compound; symmetry; system; functional; remark; result
extra Mg atom in hydrogenated amorphous silicon carbide (SiC:H) with 42% H; -; EF at midgap; r2SCAN+rVV10 on r2SCAN geometries; "not checked against measurements; the glass is a bond-switching model; no lower charge was tried"; most stable charge state 0.00 e
α-quartz silicon dioxide; P3221, no. 154; substitutional Pb on the Si site (PbSi), charge +1, spin 1/2, about C1 symmetry, nucleus: Si with 4 O at 1.60 to 1.64 Å, 3.35 Å from the atom with the most spin; r2SCAN on HSE06 geometries; "HSE06, which gave the structure, may spread the hole too far; the isotropic part lacks core polarization"; "isotropic ²⁹Si hyperfine coupling a 3.69 MHz; axial ²⁹Si hyperfine coupling b (A∥ = a + 2b) -0.35 MHz"
atomic N adsorbed on Sc/Si-terminated ScSi(010) (axes c < a < b); -; -; rev-vdW-DF2; -; "shortest bond from adsorbate N to surface Si 1.82 Å; shortest bond from adsorbate N to surface Sc 2.05 Å"
intermediate of the gas-phase ligand exchange Rh(MeCp)(chd) + AlH3 → RhH(chd) + AlH2(MeCp); -; "singlet, with both the old and the new bonds; chd: 1,3-cyclohexadiene"; ωB97M-V//ωB97X-D3(BJ); not checked against measurements; enthalpy at 298 K relative to the separated reactants -75.4 kJ/mol
InGaZnO4 (amorphous, quench rate = 270 K/ps); -; "In atom (bonded to 5 O; 2.20 Å from the defect) at an O vacancy holding one H (charge -1; as H on metal; the missing O was bonded to 1 In, 1 Ga and 2 Zn; nearest metals Ga at 1.9 Å, In at 2.2 Å, Zn at 2.2 Å, Zn at 2.7 Å and Zn at 3.6 Å)"; HSE06 on r2SCAN geometries; "such values missed their lab check, which had only other elements; a learned potential made the glass; it may ionize in a larger cell; metals trap two of the electrons, and in HSE06 such forms are almost never as stable as charge +1"; quadrupole coupling C_Q of ¹¹⁵In -353 MHz
the gas-phase reaction Mo(CO)5 + Si(NH2)(OSiH3)3 → MoH(NHSi(OSiH3)3)(CO)5; -; "second reactant: a molecular model of an amino group on oxide; surface modeled: silicon oxynitride"; transition-state theory with Eckart tunneling on ωB97M-V//ωB97X-D3(BJ); "not checked against measurements; the pair has a much lower bound form, so the molecule may stay on the site instead"; "log10 of the rate constant in cm³ molecule⁻¹ s⁻¹ (100 °C, high-pressure limit) -26.5; log10 of the rate constant in cm³ molecule⁻¹ s⁻¹ (200 °C, high-pressure limit) -24.4; log10 of the rate constant in cm³ molecule⁻¹ s⁻¹ (300 °C, high-pressure limit) -23.0; log10 of the rate constant in cm³ molecule⁻¹ s⁻¹ (400 °C, high-pressure limit) -22.0"
aqueous-phase Si–N bond scission by F⁻/NH4⁺ in the SiN_x model cluster Si(NH2)3-NHSiH3; -; 3 extra explicit H2O, [preassociated etchant] = 1 M, associative mechanism; B3LYP-D4/C-PCM; "this method missed its lab check; probably overstates the barrier, as another protonated group would leave first; ωB97M-V's Si-N barriers are far below those from measured etch rates"; Gibbs energy rise at 25 °C (between the two points that set ωB97M-V's barrier) 52.3 kJ/mol
4H-SiC; P63mc; interstitial Ni, net spin 2 μB at charge +2 and 1 μB at charge +1, in a metastable form at charge +1; HSE06; -; "transition level above valence band (+2/+1) 0.52 eV; transition level below conduction band (+2/+1) 2.62 eV"
a single O adatom on bare GaN(10-10); -; -; GGA-PBEsol; not checked against measurements; adsorption energy from the free atom (negative if bound) -3.867 eV
vacuum-separated ZrO2 (100) slab containing 6 cation planes and constructed from the antipolar orthorhombic structure (space group Pbca); -; hkl in the 10.1 × 5.3 × 5.1 Å cell setting, 1 NH3/27 Å² adsorbed on each face; LDA on r2SCAN+rVV10 geometries; not checked against measurements; "surface energy (mean of both faces, relative to the crystal and free NH3 at 0 K) 0.88 J/m2; energy relative to the bulk monoclinic (P21/c) phase and free NH3 at 0 K 271.5 meV per cation; energy of the crystal that it was cut from relative to the bulk monoclinic (P21/c) phase 26.4 meV per cation; energy change from the bare film (per NH3 taken up, negative if favorable) -1.785 eV"
beta-trisilicon tetranitride; -; C–H complex (C_Si–H_i), charge -3, C1 symmetry, local vibrational mode: the highest of 3 found about its light atoms, mainly a stretch of C-H; HSE06 at r2SCAN's lattice; further local modes may be missing; harmonic wavenumber 3271 cm-1
surface-bound CH3 on (001)-oriented, Mo/N-terminated beta-phase Mo2N; -; -; detailed balance with unit sticking on r2SCAN+rVV10//rev-vdW-DF2; the same calculation in rev-vdW-DF2 missed its lab check on binding energies; "log10 of the desorption rate constant in s⁻¹ (200 °C) -6.1; log10 of the desorption rate constant in s⁻¹ (300 °C) -2.2; log10 of the desorption rate constant in s⁻¹ (400 °C) 0.5"
the gas-phase reaction SnH3(OEt) → SnH3(OH) + C2H4; -; -; PBE0-D3(BJ); not checked against measurements; "activation enthalpy at 298 K (one step) 248.1 kJ/mol; activation entropy at 298 K and 1 bar (one step) 12 J/(mol K)"
O diffusion away from the bulk at the Al-terminated Al3Ti(110) surface; -; surface coverage of 10.0 O atoms per nm², 7 per supercell, most weakly adsorbed atom going from its most favorable site no deeper than 2.15 Å to its most favorable surface site, the rest left on the surface; RPBE + harmonic transition-state theory on rescaled rev-vdW-DF2 geometries and vibrations; "not checked against measurements; the layer reconstructs the surface, and other reconstructions may be lower; metastable, as a structure with another adatom moved lies lower; rough, as the saddle is mainly a motion of other atoms"; "log10 of the rate constant in s⁻¹ (200 °C) 6.7; log10 of the rate constant in s⁻¹ (300 °C) 7.8; log10 of the rate constant in s⁻¹ (400 °C) 8.5"
aqueous GeCl2(OH)-OGeH3 + HF + H3O⁺ reaction (Ge–O cleavage, GeO2 cluster model); -; 3 extra explicit H2O, [preassociated etchant] = 1 M, associative mechanism; PBE0-D3(BJ)/SMD//B3LYP-D4; "this method missed its lab check; in ωB97M-V/SMD it lies below a neighboring minimum, so is no barrier from that side"; Gibbs energy of the second transition state relative to the separated reactants (H transfer, 25 °C) 29.7 kJ/mol
Ta(N(CH3)2)3(NH3) adsorbed on N-terminated ε-TaN(10-11); -; -; RPBE//rev-vdW-DF2; the same calculation in rev-vdW-DF2 missed its lab check; formation energy (against Ta(s), CH4(g), NH3(g) and H2(g)) 5.21 eV